With r²SCAN, we obtain for O at the Σ3 (112)[1-10] symmetric tilt grain boundary in bcc Ta (one solute atom per 0.80 nm²) (remark: not checked against measurements; the host has moments that may be an artifact) an energy to move an interstitial solute from bulk Ta to the free surface, solute as found on cleavage (negative if bound) of -1.05 eV.